Calculated properties

[harmonic transition-state theory on rev-vdW-DF2] SiClN(CH3)2* → N(CH3)2* + SiCl* reaction on nickel-terminated δ-Ni2Si(100) (axes b < a < c) (remark: this method missed its lab check on barriers): log10 of the forward rate constant in s⁻¹ (200 °C) = 2.4, log10 of the forward rate constant in s⁻¹ (300 °C) = 4.3, log10 of the forward rate constant in s⁻¹ (400 °C) = 5.6, log10 of the backward rate constant in s⁻¹ (300 °C, per site at unit coverages) = 7.2
[harmonic transition-state theory on RPBE//rev-vdW-DF2] the reaction AlH(N(CH3)2)* → AlH* + N(CH3)2* on Al-terminated Al3Ta(110): log10 of the forward rate constant in s⁻¹ (200 °C) = 2.7, log10 of the forward rate constant in s⁻¹ (300 °C) = 4.5, log10 of the forward rate constant in s⁻¹ (400 °C) = 5.8, log10 of the backward rate constant in s⁻¹ (300 °C, per site at unit coverages) = 8.5
[harmonic transition-state theory on RPBE//rev-vdW-DF2] reaction MoHCp2* → MoH(Cp)* + (Cp)* on Si-terminated hexagonal MoSi2(10-11) (remark: the surface itself rearranges; a stray imaginary mode, so a lower structure may lie near; no saddle was found on the path): log10 of the forward rate constant in s⁻¹ (200 °C) = 13.0, log10 of the forward rate constant in s⁻¹ (300 °C) = 13.1, log10 of the forward rate constant in s⁻¹ (400 °C) = 13.1
[harmonic transition-state theory on r2SCAN+rVV10//rev-vdW-DF2] the reaction SiH3N(C(CH3)(NCH3))(CH3)* → SiH2N(C(CH3)(NCH3))(CH3)* + H* on Si-terminated NiSi2(111) (remark: the same calculation in rev-vdW-DF2 missed its lab check on barriers; it probably has a faster way to split): log10 of the forward rate constant in s⁻¹ (200 °C) = 12.0, log10 of the forward rate constant in s⁻¹ (300 °C) = 12.1, log10 of the forward rate constant in s⁻¹ (400 °C) = 12.2, log10 of the backward rate constant in s⁻¹ (300 °C, per site at unit coverages) = 3.4, log10 of the reaction probability per collision from the gas (300 °C) = 0.0
[harmonic transition-state theory on r2SCAN+rVV10//rev-vdW-DF2] splitting of chemisorbed CH3C(CH3)CH3 into adsorbed CH3C(CH2)CH3 and a hydrogen adatom on Si-terminated WSi2(112) with the tetragonal structure (remark: the same calculation in rev-vdW-DF2 missed its lab check on barriers): log10 of the forward rate constant in s⁻¹ (200 °C) = -5.9, log10 of the forward rate constant in s⁻¹ (300 °C) = -2.7, log10 of the forward rate constant in s⁻¹ (400 °C) = -0.5, log10 of the backward rate constant in s⁻¹ (300 °C, per site at unit coverages) = -1.4
[harmonic transition-state theory on RPBE//rev-vdW-DF2] surface reaction Al(Me-amd)(C2H5)(ads) → Al(Me-amd)(ads) + C2H5(ads) on NiAl(110) (Al/Ni termination), Me-amd: N,N'-dimethylacetamidinate: log10 of the forward rate constant in s⁻¹ (200 °C) = 7.2, log10 of the forward rate constant in s⁻¹ (300 °C) = 8.3, log10 of the forward rate constant in s⁻¹ (400 °C) = 9.1, log10 of the backward rate constant in s⁻¹ (300 °C, per site at unit coverages) = 8.0
[harmonic transition-state theory on rev-vdW-DF2] breakup of adsorbed BOC(CF3)(CHC(CF3)(O)) into surface-bound hfac and one B adatom on the iridium (111) surface, hfac: hexafluoroacetylacetonate (remark: this method missed its lab check on barriers; the barrier may be too low, as DFT didn't follow the whole path; a much lower path may exist): log10 of the forward rate constant in s⁻¹ (200 °C) = -4.0, log10 of the forward rate constant in s⁻¹ (300 °C) = -0.9, log10 of the forward rate constant in s⁻¹ (400 °C) = 1.3, log10 of the backward rate constant in s⁻¹ (300 °C, per site at unit coverages) = 7.2
[harmonic transition-state theory on optB88-vdW//rev-vdW-DF2] the reaction SiIN(C(CH3)(NCH(CH3)2))(CH(CH3)2)* → SiN(C(CH3)(NCH(CH3)2))(CH(CH3)2)* + I* on Co/Si-terminated CoSi(100) (remark: the same calculation in rev-vdW-DF2 missed its lab check on barriers): log10 of the forward rate constant in s⁻¹ (200 °C) = 11.6, log10 of the forward rate constant in s⁻¹ (300 °C) = 11.9, log10 of the forward rate constant in s⁻¹ (400 °C) = 12.0, log10 of the backward rate constant in s⁻¹ (300 °C, per site at unit coverages) = 12.5
[harmonic transition-state theory on optB88-vdW//rev-vdW-DF2] CO2* → CO* + O* on Mo(321) (remark: the same calculation in rev-vdW-DF2 missed its lab check on barriers): log10 of the forward rate constant in s⁻¹ (200 °C) = 8.9, log10 of the forward rate constant in s⁻¹ (300 °C) = 9.6, log10 of the forward rate constant in s⁻¹ (400 °C) = 10.1, log10 of the backward rate constant in s⁻¹ (300 °C, per site at unit coverages) = -1.9, log10 of the reaction probability per collision from the gas (300 °C) = 0.0
[harmonic transition-state theory on optB88-vdW//rev-vdW-DF2] the reaction NH3* + O* → NH2* + OH* on Mo/N-terminated β-Mo2N(001) (remark: the same calculation in rev-vdW-DF2 missed its lab check on barriers; the program warned about an electronic state; a lower minimum lies just before the saddle): log10 of the forward rate constant in s⁻¹ (200 °C, per site at unit coverages) = 10.6, log10 of the forward rate constant in s⁻¹ (300 °C, per site at unit coverages) = 10.8, log10 of the forward rate constant in s⁻¹ (400 °C, per site at unit coverages) = 10.9
[harmonic transition-state theory on r2SCAN+rVV10//rev-vdW-DF2] reaction Al(CH3CH(CH2)CH3)(CH3CH(CH3)O)* → Al(CH3CH(CH2)CH3)* + CH3CH(CH3)O* on Al-terminated Al3Ti(110) (remark: the same calculation in rev-vdW-DF2 missed its lab check on barriers; the saddle has no imaginary mode on a rigid slab): log10 of the forward rate constant in s⁻¹ (200 °C) = 4.0, log10 of the forward rate constant in s⁻¹ (300 °C) = 5.4, log10 of the forward rate constant in s⁻¹ (400 °C) = 6.5, log10 of the backward rate constant in s⁻¹ (300 °C, per site at unit coverages) = 8.4
[harmonic transition-state theory on optB88-vdW//rev-vdW-DF2] the reaction AlClI* → AlCl* + I* on Al/Co-terminated CoAl(110) (remark: the same calculation in rev-vdW-DF2 missed its lab check on barriers; a bond is so stretched that an adsorbate may be little more than its pieces): log10 of the forward rate constant in s⁻¹ (200 °C) = 10.8, log10 of the forward rate constant in s⁻¹ (300 °C) = 11.2, log10 of the forward rate constant in s⁻¹ (400 °C) = 11.4
[harmonic transition-state theory on RPBE//rev-vdW-DF2] NH2* + O* -> NH* + OH* on Ru (10-15): log10 of the forward rate constant in s⁻¹ (200 °C, per site at unit coverages) = -4.3, log10 of the forward rate constant in s⁻¹ (300 °C, per site at unit coverages) = -1.4, log10 of the forward rate constant in s⁻¹ (400 °C, per site at unit coverages) = 0.7, log10 of the backward rate constant in s⁻¹ (300 °C, per site at unit coverages) = 2.1
[harmonic transition-state theory on RPBE//rev-vdW-DF2] reaction Al(Me-amd)(CH3)* → Al(Me-amd)* + CH3* on Al-terminated θ-CuAl2(001) precovered with 8.2 N per nm², 1.46 nm² cell, Me-amd: N,N'-dimethylacetamidinate (remark: the surface itself rearranges; the saddle has no imaginary mode on a rigid slab; the search may have missed a lower arrangement of the layer; may include a further rebuilding of the surface): log10 of the forward rate constant in s⁻¹ (200 °C) = -4.1, log10 of the forward rate constant in s⁻¹ (300 °C) = -1.2, log10 of the forward rate constant in s⁻¹ (400 °C) = 0.8, log10 of the backward rate constant in s⁻¹ (300 °C, per site at unit coverages) = -4.9
[harmonic transition-state theory on rev-vdW-DF2] cyclo[CH(SiH2)CHCHCHCH](a) → Cp(a) + SiH2(a) step on a Mo3Si(110) slab with Si termination (remark: this method missed its lab check on barriers): log10 of the forward rate constant in s⁻¹ (200 °C) = 10.7, log10 of the forward rate constant in s⁻¹ (300 °C) = 11.2, log10 of the forward rate constant in s⁻¹ (400 °C) = 11.6, log10 of the backward rate constant in s⁻¹ (300 °C, per site at unit coverages) = 9.9
[harmonic transition-state theory on rev-vdW-DF2] Si2* dissociation into 2 Si* on the Al/Rh-terminated RhAl(110) surface (remark: this method missed its lab check on barriers; an adsorbate's atoms are at most weakly bonded to each other): log10 of the forward rate constant in s⁻¹ (200 °C) = 12.2, log10 of the forward rate constant in s⁻¹ (300 °C) = 12.3, log10 of the forward rate constant in s⁻¹ (400 °C) = 12.3
[harmonic transition-state theory on r2SCAN+rVV10//rev-vdW-DF2] reaction Rh(acac)(cod)* + O* → Rh(cyclo[CCH2CH2CHCHCH2CH2CH])(acac)* + OH* on Rh(211), acac: acetylacetonate, cod: 1,5-cyclooctadiene (remark: the same calculation in rev-vdW-DF2 missed its lab check on barriers; the slab's lower magnetic state isn't used): log10 of the forward rate constant in s⁻¹ (200 °C, per site at unit coverages) = 2.1, log10 of the forward rate constant in s⁻¹ (300 °C, per site at unit coverages) = 4.1, log10 of the forward rate constant in s⁻¹ (400 °C, per site at unit coverages) = 5.5, log10 of the backward rate constant in s⁻¹ (300 °C, per site at unit coverages) = -8.2
[harmonic transition-state theory on optB88-vdW//rev-vdW-DF2] the reaction Ti(N(CH3)2)2Cl* → Ti(N(CH3)2)2* + Cl* on Si-terminated C54-TiSi2(111) (remark: the same calculation in rev-vdW-DF2 missed its lab check on barriers): log10 of the forward rate constant in s⁻¹ (200 °C) = 6.5, log10 of the forward rate constant in s⁻¹ (300 °C) = 7.6, log10 of the forward rate constant in s⁻¹ (400 °C) = 8.5, log10 of the backward rate constant in s⁻¹ (300 °C, per site at unit coverages) = 11.7
[harmonic transition-state theory on optB88-vdW//rev-vdW-DF2] Al(CH3CH(CH2)CH3)2Cl* → Al(CH3CH(CH2)CH3)Cl* + CH3CH(CH2)CH3* on the Al/Ir-terminated IrAl(110) surface (remark: the same calculation in rev-vdW-DF2 missed its lab check on barriers; an adsorbate has partly split): log10 of the forward rate constant in s⁻¹ (200 °C) = 6.3, log10 of the forward rate constant in s⁻¹ (300 °C) = 7.4, log10 of the forward rate constant in s⁻¹ (400 °C) = 8.2
[harmonic transition-state theory on r2SCAN+rVV10//rev-vdW-DF2] reaction CpH* → (Cp)* + H* on Al-terminated γ-TiAl(110) (remark: the same calculation in rev-vdW-DF2 missed its lab check on barriers; the slab's lower magnetic state isn't used): log10 of the forward rate constant in s⁻¹ (200 °C) = 7.8, log10 of the forward rate constant in s⁻¹ (300 °C) = 8.8, log10 of the forward rate constant in s⁻¹ (400 °C) = 9.6, log10 of the backward rate constant in s⁻¹ (300 °C, per site at unit coverages) = 1.9, log10 of the reaction probability per collision from the gas (300 °C) = -2.6
[harmonic transition-state theory on optB88-vdW//rev-vdW-DF2] CH3OH* → CH3O* + H* on Ni(111) (remark: the same calculation in rev-vdW-DF2 missed its lab check on barriers): log10 of the forward rate constant in s⁻¹ (200 °C) = 5.0, log10 of the forward rate constant in s⁻¹ (300 °C) = 6.4, log10 of the forward rate constant in s⁻¹ (400 °C) = 7.4, log10 of the backward rate constant in s⁻¹ (300 °C, per site at unit coverages) = 1.7, log10 of the reaction probability per collision from the gas (300 °C) = -4.4
[harmonic transition-state theory on rev-vdW-DF2] the reaction CoCl2* + H* → CoCl* + HCl* on Si-terminated CoSi2(111) (remark: this method missed its lab check on barriers; the saddle is only one stage's, and another may be higher; DFT didn't follow the whole path): log10 of the forward rate constant in s⁻¹ (200 °C, per site at unit coverages) = 2.2, log10 of the forward rate constant in s⁻¹ (300 °C, per site at unit coverages) = 4.3, log10 of the forward rate constant in s⁻¹ (400 °C, per site at unit coverages) = 5.7, log10 of the backward rate constant in s⁻¹ (300 °C, per site at unit coverages) = 11.7
[harmonic transition-state theory on RPBE//rev-vdW-DF2] the reaction Ru(acac)2* → Ru(CH3C(O)CC(CH3)O)(acac)* + H* on Al-terminated RuAl(100), acac: acetylacetonate (remark: the barrier may be too low, as DFT didn't follow the whole path): log10 of the forward rate constant in s⁻¹ (200 °C) = -5.5, log10 of the forward rate constant in s⁻¹ (300 °C) = -2.2, log10 of the forward rate constant in s⁻¹ (400 °C) = 0.2, log10 of the backward rate constant in s⁻¹ (300 °C, per site at unit coverages) = -4.7
[harmonic transition-state theory on RPBE//rev-vdW-DF2] the reaction SiCl2I* → SiCl2* + I* on Si-terminated NbSi2(10-12): log10 of the forward rate constant in s⁻¹ (200 °C) = 11.6, log10 of the forward rate constant in s⁻¹ (300 °C) = 11.8, log10 of the forward rate constant in s⁻¹ (400 °C) = 11.9, log10 of the backward rate constant in s⁻¹ (300 °C, per site at unit coverages) = 7.4